First-principles data

Within transition-state theory on HSE06-D3(BJ)//r²SCAN+rVV10, the reaction GeH4(g) + H* → GeH3* + H2(g) (exchange with a surface group; the molecule's Ge atom gives one of its own H atoms to the leaving group, and takes the surface's) at a surface Ge atom on H-covered Ge(001)-2×1 (2.56 nm² cell) (remark: not checked against measurements; a lower path may exist) is found to have a log10 of the reaction rate per free site in s⁻¹ from the gas at 1 Torr and 300 °C of -11.3, a log10 of the reaction rate per free site in s⁻¹ from the gas at 1 Torr and 400 °C of -8.9, a log10 of the reaction rate per free site in s⁻¹ from the gas at 1 Torr and 500 °C of -7.1, a log10 of the rate constant in s⁻¹ from the adsorbed state at 300 °C of -4.6, a log10 of the rate constant in s⁻¹ from the adsorbed state at 400 °C of -1.9 and a log10 of the rate constant in s⁻¹ from the adsorbed state at 500 °C of 0.1.
Within HSE06 on r²SCAN geometries, an O atom (bonded to 1 In, 1 Ga and 2 Zn; 3.17 Å from the defect) at interstitial H (charge -1; as a hydroxyl; nearest metals Ga at 2.6 Å, Zn at 2.6 Å, Zn at 2.8 Å, In at 2.9 Å and In at 3.1 Å) in InGaZnO4 (amorphous) (remark: such values missed their lab check; a learned potential made the glass; metals trap two of the electrons, and in HSE06 such forms are almost never as stable as charge +1) is found to have a ¹⁷O quadrupolar coupling constant C_Q of -2.57 MHz.
Within r2SCAN, the 14 non-hydroxyl O atoms (those within 4 Å of the defect) at interstitial H (charge -1; as a hydroxyl; nearest metals In at 2.9 Å, In at 2.9 Å, In at 2.9 Å, In at 3.0 Å and In at 3.0 Å) in In2O3 (amorphous) (remark: not checked against measurements; a learned potential made the glass; it may ionize in a larger cell; metals trap two of the electrons, and in HSE06 such forms are almost never as stable as charge +1; includes a lasting rearrangement of the glass; without the cell's charged background, about 0.2 eV higher per unit of positive charge) is found to have an average O 1s XPS binding-energy shift (initial-state approximation, referenced to the same atoms without the defect) of 0.04 eV.
A bromine-on-oxygen substitution in monoclinic HfO2 (most stable geometry for each charge state) was studied in DD-r²SCAN (remark: not checked against measurements), where its min eig(P_ij), elastic dipole tensor, q = +1, E_F − E_VBM = 0 (positive for expansion) equals -1.4 eV, its median eigenvalue of P_ij for q = +1 and E_F = E_v (positive = lattice expansion) equals 9.1 eV and its P_1 in the +1 charge state for E_F = E_v (elastic dipole principal values ordered P_1 ≥ P_2 ≥ P_3, positive for dilatation of the crystal) equals 29.9 eV.
the gas-phase reaction Hf(CH3O)3Cp + B(OH)(OSiH3)2 → Hf(OB(OSiH3)2)(CH3O)3 + CpH (second reactant: a molecular model of boron's hydroxyl; surface modeled: silica) was studied in ωB97X-D3(BJ), where its Hf-O distance (new bond, first product) equals 1.97 Å, its Hf-O Mayer BO (bond formed, product 1) equals 0.84, its net atomic charge of Hf in the first product by Hirshfeld partitioning equals 0.90 e, its H-C distance (new bond, second product) equals 1.11 Å and its H-C Mayer BO (bond formed, product 2) equals 0.92.
Within ωB97M-V/SMD//B3LYP-D4, the intermediate in the aqueous cleavage of the B-O bond of B(OH)2-OSi(OH)3 (a cluster model of borosilicate glass) by F⁻ with NH4⁺ (3 further explicit waters, etchant at 1 mol/L, its parts already together, associative path; at this point: adduct) is found to have a B–O(leaving group) Wiberg bond index of 0.80, an IAO charge on the central B atom of 0.93 e, a q_IAO(leaving O) of -0.91 e and a WBI of the newly formed B–F bond of 0.64.
Within CCSD(T)//ωB97X-D3(BJ), the gas-phase dissociative ionization e⁻ + Pd(allyl)(OH) → Pd(OH) + allyl⁺ + 2 e⁻ (remark: not checked against measurements) is found to have a thermochemical onset at 0 K of 11.14 eV.
the gas-phase dissociation BMe2(OEt) → BMe2 + OEt was studied in r²SCAN-D4//ωB97X-D3(BJ) (remark: not checked against measurements; a structure keeps a stray imaginary mode), where its energy required to break the bond at T = 0 K equals 5.45 eV.
Within r2SCAN, InGaZnO4:Sc (R3m, 25% substitution on the In site, [Sc] = 3.1×10²¹ cm⁻³) (layered Ga/Zn ordering, periodically repeated neutral impurities, r2SCAN lattice of the pure host crystal, spin-orbit coupling not included) (remark: not checked against measurements) is found to have a VBM energy of the doped crystal relative to the pristine VBM, after alignment at the host cores of 0.002 eV, a VBM spectral weight of 99 %, a Sc contribution to the valence band maximum of 0.1 %, a CBM energy of the doped crystal relative to the pristine CBM, after alignment at the host cores of 0.289 eV, a retained spectral weight at the conduction band minimum (CBM) of 95 % and a proportion of the CBM wavefunction residing on Sc of 1.8 %.
Within transition-state theory on optB88-vdW//r²SCAN+rVV10, the reaction O-H* + HfCl4 → O-HfCl3* + HCl at a full inhibitor layer of acetylacetone (enol) (bound by Hacac + OH* → C5H7O2* + H2O; 2.8 per nm²) on native cobalt oxide, modelled as wurtzite CoO(0001) with 5.7 bridging OH/nm² (cell footprint 1.40 nm², gas pressure set to 10 Pa) (remark: not checked against measurements; from a constrained structure, not a true saddle; the products lie above the transition state; this method nearly closes the oxide's gap; with estimated vibrations) is found to have a log₁₀ of the net reaction rate per surface site (s⁻¹) at 150 °C, side reactions ignored of 4.1, a log₁₀ of the net reaction rate per surface site (s⁻¹) at 250 °C, side reactions ignored of 4.1 and a log₁₀ of the net reaction rate per surface site (s⁻¹) at 350 °C, side reactions ignored of 4.1.
adsorbed SiH(CH3)3 on Ru(0001) was studied in rev-vdW-DF2 (remark: this method missed its lab check on binding energies), where its harmonic Gibbs free energy of adsorption at 10 Pa and 200 °C equals 0.68 eV, its harmonic Gibbs free energy of adsorption at 10 Pa and 300 °C equals 0.90 eV and its harmonic Gibbs free energy of adsorption at 10 Pa and 400 °C equals 1.12 eV.
One HF molecule in amorphous phase of SiO2 (site of lowest insertion energy in one supercell, nearest atom of the unperturbed glass 2.78 Å from its center, tightest contact H–O 1.78 Å) was studied in r²SCAN+rVV10 (remark: not checked against measurements; a learned potential made the glass), where its E(host + dissolved gas) − E(host) − E(free gas) equals -0.52 eV and its zero-point energy (ZPE) contribution to the energy of solution equals 0.07 eV.
O migration by the interstitial mechanism in TiSi (Pnma) (in the fastest direction, along [010], under 1 bar each of H2O and H2, as if the solution stayed dilute and no compound formed) was studied in PBEsol + harmonic transition-state theory on rescaled r²SCAN geometries and vibrations (remark: not checked against measurements), where its log10 permeability in atoms/(m·s) at 100 °C equals -5.2, its log10 permeability in atoms/(m·s) at 400 °C equals 6.0 and its log10 permeability in atoms/(m·s) at 800 °C equals 11.4.
a 6-atom Al cluster adsorbed on Si(111) whose top Si atoms each carry one CH3 (lowest-energy geometry found, no chemical reaction with the support) was studied in r²SCAN+rVV10 (remark: this method missed its lab check; may include a change of the surface itself), where its reaction energy for cluster(N) → cluster(N−1) + isolated adatom, all adsorbed equals 2.98 eV.
Within PBEsol + Boltzmann transport with a constant mean free path, orthorhombic Nb1 Re1 Si1 (Ima2, No. 46) (r2SCAN-optimized geometry with lattice parameters c < a < b) (remark: not checked against measurements) is found to have an orbital MR (B ⊥ I, Bλ = 100 T nm, three-axis average) of 2.4 %, an orbital MR (B ⊥ I, Bλ = 1000 T nm, three-axis average) of 70 %, a longitudinal orbital magnetoresistance Δρ/ρ at Bℓ = 100 T nm, averaged over three axes of 0.92 % and a longitudinal orbital magnetoresistance Δρ/ρ at Bℓ = 1000 T nm, averaged over three axes of 18 %.
the O-doped Σ9 (114)[1-10] symmetric tilt grain boundary in fcc Cu (solute coverage 0.92 atoms/nm²) was studied in RPBE (remark: the same calculation in r2SCAN missed its lab check; a lower structure may exist), where its solute segregation energy from its most stable site in bulk Cu to the most favourable segregation site (negative for exothermic segregation) equals -0.57 eV.
cubic rocksalt (B1) AlN with 16.7% boron substitution on the cation sublattice (zero stress, one Al40B8N48 special quasirandom structure (SQS)) was studied in PBEsol (remark: the same calculation in r2SCAN+rVV10 missed its lab check), where its total energy difference with respect to the wurtzite phase equals 366.5 meV per formula unit.
A neutral O atom on C's site in H-covered 4H-SiC(000-1) (0.98 nm² cell) was studied in HSE06-D3(BJ)//r²SCAN+rVV10 (remark: includes a rearrangement of the surface; its k-points omit Γ, so the gap may be too wide), where its calculated gap of the thin slab with its surface states (with O in the top atomic layer) equals 3.71 eV, its highest occupied level of the slab (with O in the top atomic layer, relative to vacuum) equals -4.80 eV, its lowest unoccupied level of the slab (with O in the top atomic layer, relative to vacuum) equals -1.09 eV, its calculated gap of the thin slab with its surface states (with O in the third atomic layer) equals 1.46 eV, its highest occupied level of the slab (with O in the third atomic layer, relative to vacuum) equals -1.96 eV and its lowest unoccupied level of the slab (with O in the third atomic layer, relative to vacuum) equals -0.50 eV.
Within RPBE ΔSCF on r²SCAN+rVV10 geometries, a C atom (bonded to H and 2 C, and to Si of the surface) of intact adsorbed MgCp2 on bare NiSi(010), in the setting Pnma, whose b is the shortest axis (coverage 0.89 per nm²) (remark: not checked against measurements; the thin slab distorts; the surface is metastable, as it has a lower form; partly dissociated, with a bond stretched by over 18%; at best metastable, as a reacted form is lower) is found to have a core-level C 1s binding-energy shift (relative to C bonded to H, 2 C and Mg in gaseous MgCp2, after adding the adsorbate-free surface's work function) of -0.99 eV.
Within RPBE, interstitial H in theta-TaN (P-6m2) (in the lowest form on its migration path) (remark: a doubtful electronic state; not checked against measurements) is found to have a P_min, lowest principal value of the elastic dipole tensor P_ij (P > 0 for expansion) of 1.2 eV, an intermediate eigenvalue of the elastic dipole tensor (positive for lattice expansion) of 6.8 eV and a largest principal value of the elastic dipole tensor (positive for lattice expansion) of 6.8 eV.
Within r²SCAN+rVV10 + harmonic transition-state theory on rescaled r²SCAN geometries and vibrations, interstitial sulfur diffusion in cubic Al1 Ru1 (Pm-3m, No. 221) (remark: not checked against measurements; most of the impurity would be trapped at vacancies, so a measured diffusivity would be lower) is found to have a log₁₀ D (D in m²/s) at 100 °C of -21.2, a log₁₀ D (D in m²/s) at 400 °C of -14.3, a log₁₀ D (D in m²/s) at 800 °C of -11.2, an effective activation energy of diffusivity, −k_B d(ln D)/d(1/T), at 400 °C of 1.14 eV and a log10 of the diffusion pre-exponential factor D_0 (m²/s) at 400 °C of -5.8.
Within optB88-vdW//r²SCAN+rVV10, H2 adsorbed on AlN(0001) with every outermost Al atom capped by NH2 or NH3 in a 3:1 ratio, after MoO2Cl2 reacts at N-H* to give N-MoO2Cl* and HCl (A = 1.00 nm² per cell) (remark: not checked against measurements; the polar slab has an unscreened field; the precursor's own reaction is doubtful; the reference surface relaxed to a lower form) is found to have an adsorption energy for molecular (undissociated) adsorption, negative if favorable of -0.12 eV.
Within r²SCAN ΔSCF, a vacancy of Se next to a vacancy of W in 2H-WSe2 (P63/mmc) (2H polytype, at the measured lattice, charge 0, atom: W with 5 Se at 2.41 to 2.59 Å and 1 W at 2.90 Å, 2.4 Å from the defect) (remark: such values missed their lab check, which had only other elements) is found to have a ΔBE(W 4f) vs. defect-free bulk of 0.03 eV, an initial-state contribution to the W 4f core-level shift relative to the perfect crystal of 0.09 eV and a final-state relaxation contribution to the W 4f BE shift from the perfect-lattice value of -0.06 eV.
Within r²SCAN-D4//ωB97X-D3(BJ), RhCl3 + N2O → RhOCl3 + N2 (O transfer, gas phase) (remark: the same calculation in ωB97M-V missed its lab check on transition metals' reaction enthalpies; a ground state's spin is unsure) is found to have a molar reaction enthalpy Δ_rH at T = 298 K of -135.7 kJ/mol.